Calculated properties

Within DFT (LDA), SrHfMn2Ga10 (Pmmm) (biaxial ε∥ = +1.2%, (001) plane) is found to have a maximum first-shell bond length around manganese of 2.466 angstrom and an out-of-plane strain normal to (001) of -0.706 %. MnFe2 (C2/m) (-0.75% strain applied along the [100] axis) was studied in DFT (PBEsol) (remark: doubtful), where its maximum first-shell bond length around manganese equals 2.452 angstrom and its average transverse strain equals 0.165 %. Within DFT (PBEsol), MnFeCoNi5 (Pmm2) (biaxial ε∥ = +1%, (001) plane) is found to have a maximum first-shell bond length around manganese of 2.503 angstrom and an out-of-plane strain normal to (001) of -1.203 %. Within DFT (PBEsol), MoMn5Ir2 (Amm2) (+1.6% biaxial strain in the (010) plane) is found to have a maximum first-shell bond length around manganese of 2.814 angstrom and an out-of-plane strain normal to (010) of -1.048 %.